DFT results

| crystal | case | theory | remark | electron affinity (from the bulk band edge, mean of both faces) [eV] |
|---|---|---|---|---|
| a free-standing (100) film of 12 cation layers cut from tetragonal (P42/nmc) Hf0.5Zr0.5O2 | indexed on a 3.6 × 3.6 × 5.2 Å cell, Hf and Zr in alternate planes, bare | one-shot HSE06 on r²SCAN+rVV10 orbitals and geometries | not checked against measurements; the k-mesh can miss a band edge | 0.93 |
| a free-standing (0001) film of 4 cation layers cut from hexagonal (P-3m1) La2O3 | indexed on a 3.9 × 3.9 × 6.1 Å cell, 2×2 cell, with 1 × (3 O replaced by 2 N) on each face per 53 Å² cell | HSE06 on r²SCAN+rVV10 geometries | not checked against measurements; the k-mesh can miss a band edge | 0.54 |
| a free-standing (010) film of 5 cation layers cut from monoclinic (P21/c) ZrO2 | bare | one-shot HSE06 on r²SCAN+rVV10 orbitals and geometries | not checked against measurements; the k-mesh can miss a band edge | 3.49 |
| a free-standing (211) film of 5 cation layers cut from antipolar orthorhombic (Pbca) HfO2 | indexed on a 10.0 × 5.2 × 5.0 Å cell, with 4 × (O replaced by 2 F) on each face per 89 Å² cell | one-shot HSE06 on r²SCAN+rVV10 orbitals and geometries | not checked against measurements; the k-mesh can miss a band edge | 3.02 |